Simulation summary

- monoclinic O$_2$Zr, oxygen-site tellurium, charge -1, spin 1/2, on the O site with 3 Zr at a mean 2.09 Å, about C1 symmetry, nucleus: Zr with 6 O at 2.11 to 2.26 Å and 1 Te at 2.60 Å, with the most spin: HSE06 (remark: not checked against measurements) quadrupole interaction constant eQV_zz/h for zirconium-91 -44.0 MHz, η$_{EFG}$ 0.60
- ordered Hf$_{0.5}$Zr$_{0.5}$O$_2$ (Pc), oxygen-site fluorine complexed with hafnium-site tungsten, polar orthorhombic phase, Hf and Zr in alternate (001) planes, charge -1, spin 1, on the O site with 2 Hf and 1 Zr at a mean 2.11 Å, about C1 symmetry, nucleus: Zr with 7 O at 2.07 to 2.34 Å and 1 W at 2.81 Å, 2.81 Å from the atom with the most spin: PBEsol on HSE06 geometries (remark: not checked against measurements) quadrupole interaction constant eQV_zz/h for zirconium-91 35.9 MHz